First-principles data

Calculations on Co1 Sb1 V1 (F-43m) with r²SCAN yield an energy of formation of -0.18 eV/atom.
Calculations on Ca7 Cu16 Li1 O32 (P1) with r2SCAN+U yield an energy of formation of -1.38 eV/atom.
Calculations on Ag1 As1 Mg1 S3 (P213) with r²SCAN yield an energy of formation of -0.62 eV/atom.
With r²SCAN, we obtain for V5S9 (C2/m) an energy of formation of -1.08 eV/atom.
With r²SCAN, we obtain for NaSc6Hf2N9 (R3m) an energy of formation of -2.00 eV/atom.
When F5 V1 (orthorhombic, Pnma) is measured, the formation enthalpy is -1481 kJ/mol. Calculations on F5 V1 (R3c) with r2SCAN+rVV10 yield an energy of formation of -2.92 eV/atom.
Calculations on Ag1 Al1 Te2 (Ibam) (without spin polarization) with r2SCAN+rVV10 yield an energy of formation of -0.35 eV/atom.
With r²SCAN, we obtain for C4 Na1 Y7 (P-6m2) an energy of formation of -0.32 eV/atom.
Calculations on Na1 Pd4 Si4 Sr1 (P4/mmm) with revTPSS yield an energy of formation of -0.60 eV/atom.
With r²SCAN, we obtain for Ba1 In1 O6 Sr1 Ta1 (R3) an energy of formation of -2.96 eV/atom.
Calculations on Nb11N14 (P31) with r²SCAN yield an energy of formation of -1.19 eV/atom.
With r2SCAN+U+rVV10, we obtain for MgHPO3·H2O (Ama2) an energy of formation of -1.91 eV/atom.